amorphous indium gallium zinc oxide with an atomic ratio of In:Ga:Zn = 1:3:6, O atom (of those within 4 Å) whose 1s level changes most at interstitial H (charge -1); LAK on r2SCAN geometries (remark: such values missed their lab check; a learned potential made the glass; some sites include a lasting rearrangement of the glass; most sites probably have a lower form); mean absolute nuclear quadrupole coupling constant C_Q of oxygen-17 across 32 sites: 3.58 MHz; min abs(C_Q) of ¹⁷O over 32 sites: 1.18 MHz; max abs(C_Q) of ¹⁷O over 32 sites: 5.49 MHz; 1σ width of the distribution of oxygen-17 quadrupolar coupling (C_Q) magnitudes over 32 sites: 1.12 MHz; unsigned ¹⁷O QCC (C_Q), avg. of the 5 O(2 Ga, 1 Zn) sites: 4.42 MHz; unsigned ¹⁷O QCC (C_Q), avg. of the 9 O(1 Ga, 2 Zn) sites: 4.28 MHz
diffusion of the pair of substitutional S and a vacancy on Si sites along the coincidence interface of C54 TiSi2(001) with N-terminated wurtzite AlN(000-1), surface unit cell ratio 4:9, rotation angle 0.1°, AlN strain 2.5% and 1.9%, axis convention a < b < c; DFT (r2SCAN) (remark: this method missed its lab check; an idealized interface); migration barrier along [110]: 2.15 eV; in-plane diffusion barrier ⊥ [110]: 2.15 eV; migration barrier along the easiest direction, referenced to bulk: 1.26 eV; migration barrier in the easiest direction minus the bulk's, plus the segregation energy: -0.83 eV
the reaction N2* → 2 N* on Si-terminated NbSi2(10-12) precovered with 5.9 N per nm², 1.53 nm² cell; r2SCAN+rVV10//rev-vdW-DF2 (remark: not checked against measurements; the surface itself rearranges; the layer rearranges into a lower form than its reference); ΔE_r (each adsorbed species calculated separately): -1.20 eV
hydroxylated α-cristobalite SiO₂(101) (single silanols, 4.9 OH/nm²), reaction O-InMe(dmp)* + NH3 → O-In(NH2)(dmp)* + CH4 (co-reactant's ligand exchange; following O-H* + InMe2(dmp) → O-InMe(dmp)* + CH4; the grafted In is bonded to one O of the surface; dmp = 3-dimethylaminopropyl), lateral cell size 1.63 nm²; transition-state theory on RPBE//r2SCAN+rVV10 (remark: r2SCAN+rVV10 missed its lab check on barriers; a higher saddle may lie on the way); log10 of the barrier-crossing rate in s⁻¹ per vacant site from the gas phase at 100 °C and 1 Torr: -11.2; log10 of the barrier-crossing rate in s⁻¹ per vacant site from the gas phase at 200 °C and 1 Torr: -8.5; log10 of the barrier-crossing rate in s⁻¹ per vacant site from the gas phase at 300 °C and 1 Torr: -6.6; log10 of the barrier-crossing rate in s⁻¹ per vacant site from the gas phase at 400 °C and 1 Torr: -5.3; log_10 k(100 °C) for barrier crossing by the adsorbed reactant (k in s⁻¹): -4.2; log_10 k(200 °C) for barrier crossing by the adsorbed reactant (k in s⁻¹): -0.8
layered hexagonal (held flat) AlN with Mg on 8.33% of the cation sites and Si on 8.33% of the cation sites, clamped to the wurtzite phase's (0001) plane at -2% biaxial strain, one quasi-random Al40Mg4Si4N48 cell; HSE06 on r2SCAN+rVV10 geometries (remark: not checked against measurements); energy relative to the wurtzite film: 577.1 meV per formula unit
H_i in a-In-Ga-Zn-O (In:Ga:Zn = 1:3:2), sample #4, 168 atoms; HISS + transition-state theory with r2SCAN prefactors (remark: a learned potential made the glass; the activation energy is too high, to judge by measurements); log10 of the frequency factor D_0 for diffusion in cm²/s, charge +1, 100–400 °C: -1.2
reaction IrCl(CO)₃* → Ir(CO)₃* + Cl* on Si-terminated IrSi(011) (axes b < a < c) precovered with 7.6 Si per nm², lateral cell area: 1.57 nm²; RPBE//rev-vdW-DF2 (remark: an adsorbed state may be short-lived; it may split as it lands; no saddle, as the path falls straight to the products; the top lies below the separated reactants or products); energy barrier of the proposed pathway from the adsorbed reactant: -0.29 eV
the reaction CH2C(C)CH2* → CH2C(C)CH* + H* on Al/Ru-terminated RuAl(110); harmonic transition-state theory on optB88-vdW//rev-vdW-DF2 (remark: the same calculation in rev-vdW-DF2 missed its lab check on barriers); log10(k_f/s⁻¹) at 200 °C: 6.4; log10(k_f/s⁻¹) at 300 °C: 7.6; log10(k_f/s⁻¹) at 400 °C: 8.4; log10 of the reverse rate coefficient in s⁻¹ per surface site at 300 °C, for unit coverages of the reacting species: 7.0
breaking of the Si–O bond by aqueous HF plus H₃O⁺ in a Si(OH)₃-OSi(NH₂)₃ cluster representing silicon oxynitride, 1 M pre-complexed etchant, +3 explicit H2O, associative route, alternative to the lowest route found; PBE0-D3(BJ)/SMD//B3LYP-D4 (remark: this method missed its lab check); Δ‡G at 25 °C (greatest increase from the reactants or any preceding local minimum): 42.4 kJ/mol
V at an Ta site in a-TaC, mean value over the sites sampled; PBEsol on r2SCAN geometries (remark: not checked against measurements; a learned potential made the glass; some hops differ from the host atom's; sites were chosen for an easy hop of the host's atom); binding energy to a neighboring Ta vacancy (positive = attractive): -0.16 eV; vacancy-hop activation energy relative to Ta self-diffusion (migration barrier difference minus binding energy): -0.10 eV
N₂H₄(ads) → 2 NH₂(ads) on Mo(321) with 6.3 preadsorbed I atoms per nm², lateral cell area: 1.11 nm²; rev-vdW-DF2 (remark: this method missed its lab check on clean surfaces' barriers; the barrier may be too high, as the path starts above the reactants' lowest state); activation energy (E_a) relative to the adsorbed reactant state: 0.71 eV; E_TS − E(separately adsorbed products): 3.41 eV; difference in gas-referenced transition-state energy between the covered and clean surfaces (covered − clean): 1.04 eV
4H-silicon carbide, Re-on-Si substitution, polytype 4H, Si h-site, defect charge +1, spin 2S = 2, no carrier-phonon scattering, orientational average; r2SCAN + T-matrix and Boltzmann transport (remark: this method missed its lab check on dopants that give free carriers; the defect's scattering is probably a little low; leaves out scattering by the defect's spin or reorientation); κ_L at room temperature with 1 × 10¹⁷ defects/cm³: 421 W m-1 K-1; 300 K lattice thermal conductivity at a defect density of 1E18 cm-3: 383 W m-1 K-1; lattice thermal conductivity κ_l (300 K, 1e19 defects/cm³): 288 W m-1 K-1; phononic thermal conductivity at room temperature with 1 × 10²⁰ defects per cubic centimeter: 135 W m-1 K-1
monoclinic gallium oxide, S-on-O substitution next to a Zn-on-Ga substitution, charge +1, on the O site with 3 Ga at 1.84 to 1.94 Å and the Ga site with 6 O at 1.94 to 2.07 Å, atom: Zn with 5 O at 1.96 to 2.14 Å and 1 S at 2.65 Å, part of the defect; DFT (r2SCAN); Zn Bader charge q (ground state): 1.36 e
aqueous oxidation of the Si-Sb bond of SiF3-SbH2 (a cluster model of antimony-doped silicon) by H2O2, 3 additional explicit water molecules, 1 M etchant, stepwise oxidation; ωB97M-V/SMD//B3LYP-D4 (remark: this method missed its lab check; the change with temperature is unreliable); Δ‡G at 80 °C (greatest increase from the reactants or any preceding local minimum): 70.7 kJ/mol; log₁₀(k_TST/s⁻¹) per bond (80 °C, [etchant] = 1 M): 2.4
indium gallium oxide (amorphous, 3 In per 1 Ga), O atom (neighbours In at 2.12 Å (which has 6 O), In at 2.17 Å (6 O), In at 2.20 Å (5 O), In at 2.24 Å (7 O)), quenched sample no. 6, free of defects, convolved with a 1 eV broadening function, energies calibrated on the observed peak of ZnO; r2SCAN with a full core hole (remark: such values missed their lab check; a learned potential made the glass); X-ray absorption onset E_onset at the O K edge (0.25 Mb criterion): 531.85 eV; normalized first moment of the O K-edge XAS spectrum over 528–548 eV: 538.33 eV; O K-edge XAS peak position (1st of 2 peaks): 533.7 eV; O K-edge XAS peak position (peak 2 of 2): 538.2 eV
HCOOH* → CHOH* + O* step on the (10-15) facet of Ru precovered with 2.2 TMM per nm², 1.35 nm² cell, tmm: trimethylenemethane; RPBE//rev-vdW-DF2 (remark: the layer has a lower arrangement that the search missed; counts from the reactant's rearranged layer; the search may have missed a lower arrangement of the layer); difference in gas-referenced transition-state energy between the covered and clean surfaces (covered − clean): -0.01 eV
clean (010)-oriented NiSi surface (Pnma convention, b shorter than a and c), surface Ni atom (bonded to 4 Si, and to Cl of the adsorbate; 0.2 Å above the adsorbate-free surface's top heavy atom) beside intact adsorbed AlMeCl2, surface coverage 0.89 nm⁻²; RPBE ΔSCF on r2SCAN+rVV10 geometries (remark: its lab check passed, but had no case like this; the thin slab distorts; the surface is metastable, as it has a lower form; at best metastable, as a reacted form is lower); Ni 2p3/2 BE shift from the substrate signal: -0.83 eV
the first transition state in the aqueous cleavage of the Si-N bond of Si(NH2)2(OH)-NHSiH3 (a cluster model of silicon nitride) by HF, 4 further explicit waters, etchant at 1 mol/L, associative path; at this point: Si-F forms; B3LYP-D4/C-PCM; interatomic distance r(Si-N) for the bond to the departing group: 1.702 Å; absolute value of the imaginary frequency: 113 1/cm; forming Si–F bond distance: 2.425 Å; angle of the bond being formed to the leaving-group bond: 79 °
sapphire (alumina), Zn-on-Al substitution next to a Zr-on-Al substitution, charge -1, spin 1/2, about C1 symmetry, nucleus: O with 3 Al at 1.82 to 1.94 Å and 1 Zr at 2.09 Å, 2.09 Å from the atom with the most spin; PBEsol on HSE06 geometries; a_iso(¹⁷O): 3.17 MHz; ¹⁷O dipolar hyperfine coupling T (A∥ = a_iso + 2T): -5.19 MHz; ¹⁷O quadrupolar coupling constant C_Q: -2.59 MHz; net spin within the atom's Voronoi cell: 0.065 electrons
hydroxylated bixbyite In2O3(111), with 3.4 bridging OH per nm², C atom (in C9H17N2Zr; bonded to H, 2 C and Zr; one of 5 alike) of the adsorbed product of the step O-H* + ZrCp(NMe2)3 → O-Zr(C5H5)(NMe2)2* + HNMe2, coverage 0.56 per nm²; r2SCAN on r2SCAN+rVV10 geometries (remark: the product may have lower forms); ground-state QTAIM charge of C: -0.17 e; final-state partial charge on C from Bader analysis, including the charge of the core hole: -1.27 e; screening electrons gained by the adsorbate with the core hole (Bader count, which overstates charge transfer): 0.20
the transition state of the gas-phase protolysis Co(acac)2 + HI → Co(acac)I + Hacac, quartet path; Hacac: acetylacetone (enol), acac: acetylacetonate; ωB97X-D3(BJ); r(Co–O) for the bond being broken: 2.00 Å; MBO(Co–O) for the breaking bond: 0.75; r(H–I) for the bond being broken: 1.99 Å; MBO(H–I) for the breaking bond: 0.52; forming Co–I bond length: 3.65 Å; MBO(Co···I) for the bond being formed: 0.09
wurtzite AlN (space group P63mc), Li on Al's site next to Y on Al's site, in its lowest form at each charge; DD-r2SCAN (remark: not checked against measurements); lowest principal value of the defect elastic dipole, q = -1, Fermi energy at the valence-band maximum (expansion positive): 3.5 eV; intermediate principal value of the elastic dipole tensor (positive = expansive) for charge state -1, Fermi level at the VBM: 29.0 eV; most positive principal value of the elastic dipole tensor for charge state -1, Fermi level pinned at the VBM (positive for an expansive defect): 30.4 eV
substitutional I on the Si site 4.6 Å below the Si/Ti-terminated C54-TiSi₂(131) surface, lattice parameters a < b < c; rev-vdW-DF2 (remark: this method missed its lab check on pure metals); I_Si defect formation energy with chemical potentials fixed by gas-phase HI minus ½ H₂ for I and the elemental solid for Si: 2.02 eV
the gas-phase protolysis Ga(CH3)3 + (CH3)2NNH2 → Ga(CH3N(CH3)NH)(CH3)2 + CH4; transition-state theory with Eckart tunneling on r2SCAN-D4//ωB97X-D3(BJ) (remark: the same calculation in ωB97M-V missed its lab check on rates); log10 of the bimolecular rate constant in cm³/(molecule·s) at 100 °C (high-pressure limit): -20.2; log10 of the bimolecular rate constant in cm³/(molecule·s) at 200 °C (high-pressure limit): -19.2; log10 of the bimolecular rate constant in cm³/(molecule·s) at 300 °C (high-pressure limit): -18.5; log10 of the bimolecular rate constant in cm³/(molecule·s) at 400 °C (high-pressure limit): -17.9
silicon, substitutional Au dopant next to Na at an interstitial site, charge -1, spin 1/2, about C1 symmetry, nucleus: Na with 9 Si at 2.52 to 2.78 Å and 1 Au at 2.57 Å, part of the defect, 2.77 Å from the atom with the most spin; PBEsol on HSE06 geometries (remark: the isotropic part lacks core polarization); isotropic part of the sodium-23 hyperfine tensor: -0.83 MHz; anisotropic HFCC b for Na-23 (A_parallel = a + 2b): 1.15 MHz
a-La₂Si₂O₇, reaction Si-O + HBr → Si-Br + H-O of one molecule with one Si-O bond, a single Si–O bond of 1.61 Å picked for a low-lying TS, where the attacked Si has 4 O neighbours and the leaving O has 1 Si and 2 La, inclined at 97° and 113° to the bond, in the reacted structure; r2SCAN+rVV10 (remark: a learned potential made the glass; other bonds change too; the molecule splits at another bond first; the attacked bond doesn't fully break); interatomic distance from the attacked Si center to the leaving-group O: 1.70 Å; separation between the Si under attack and the incoming molecule's Br: 2.77 Å; Br–H distance (Br from the molecule, H the transferred atom): 2.97 Å; O···H distance (leaving atom to transferred atom): 0.98 Å
polar orthorhombic HfO₂ (Pca2₁) with N on 3.12% of anion sites, charge-compensated by vacancies on 1.56% of O sites, constrained to polar-phase (001) (ε_biaxial = -2%), own most stable orientation, Hf₃₂O₆₁N₂ per cell; DFT (PBEsol) (remark: not checked against measurements); shortest lattice parameter of the pseudocubic cell: 4.919 Å; length of the middle pseudocubic axis: 5.120 Å; longest pseudocubic axis: 5.248 Å
indium zinc oxide (amorphous, 2 In per 1 Zn), O atom (bonded to 3 In and 1 Zn; 3.90 Å from the defect) at an O vacancy holding two H (charge 0; as two H on metals; the missing O was bonded to 4 In; nearest metals In at 1.9 Å, In at 2.1 Å, In at 2.4 Å, In at 2.6 Å and In at 3.4 Å); HSE06 on r2SCAN geometries (remark: such values missed their lab check; a learned potential made the glass); electric quadrupole coupling constant C_Q of the O-17 nucleus: 3.82 MHz
adsorbed SiH₃ on a bare monoclinic HfO₂ (-111) surface, molecularly adsorbed at 0.76 per nm²; r2SCAN+rVV10 (remark: not checked against measurements); energy of adsorption, negative when adsorption is favorable: -1.52 eV
cleavage of the SiH(OH)-Si back bond (the Si-Si bond) by water with NH₃ as helper on an edge of a ten-atom Si cluster capped with H, representing a Si(100) face, in aqueous solution, 3 more waters included explicitly, 1 mol dm⁻³ etchant, proceeds directly with no adduct; LC-ωPBE-D3(BJ)/SMD//B3LYP-D4 (remark: this method missed its lab check); ΔG_RC relative to isolated reactants (T = 25 °C): 15.1 kJ/mol; free-energy barrier from the infinitely separated reactants to the first TS at 25 °C (Si–O bond formation, Si–Si bond rupture and H transfer): 50.5 kJ/mol; ΔG(INT) relative to isolated reactants (bond cleaved, new group on central atom, T = 25 °C): 35.6 kJ/mol; Gibbs free energy of the second transition state (H transfer) relative to the separated reactants at 25 °C: 47.6 kJ/mol; relative Gibbs energy of the post-reaction complex (25 °C, separated reactants as zero): -49.6 kJ/mol
Mn_i in a-SiCN:H ([H] = 39 at.%), average of the lowest-energy sites of the cells; PBEsol on r2SCAN geometries (remark: not checked against measurements; the glass is a bond-switching model); (2+/+) CTL above the VBM: 0.95 eV; (+/0) CTL above the VBM: 1.07 eV
an extra Cl atom in amorphous Ru37Ta37N26, in one cell, at the most stable site, with nearby atoms Ru 2.43, Ta 2.49, Ta 2.52, Ta 2.86, Ta 3.05, Ta 3.11 Å away; DFT (r2SCAN) (remark: a most stable site has a host atom moved to another place, and a lower one may have been missed; a learned potential made the glass); Bader atomic charge q(Cl): -0.70 e; approximate partial atomic volume of chlorine: 17.2 Å³; greatest distance moved by a host atom (one of the nitrogen atoms): 3.41 Å